ZrAtBr₂ (#40) was studied in DFT-HSE06, where its calculated minimum direct band gap equals 0.85 eV.

Ba₄AgF₁₀ (#166) was studied in DFT-r2SCAN, where its electron band mass equals 1.60 mₑ.